Computed values

[DFT-r2SCAN] MgCd2Y3Au2Ag in Amm2: atomic volume = 22.6 A^3/atom
[DFT-r2SCAN] Al3Co2Ru in P4/mmm, (110) face, thickness t = 4.1 Å: spin polarisation near the Fermi level = -13.56 %
[N12] strontium hexafluorogermanate in Fm-3m (remark: doubtful): directionally averaged hole effective mass (harmonic mean) = 7.272 m0
[DFT-HSE06] LiNbO2 in P63/mmc, Al substituting for Nb, 1 in 8: theoretical largest energy gap near the Fermi level = 0.550 eV, theoretical highest occupied to lowest unoccupied eigenvalue gap = 0.131 eV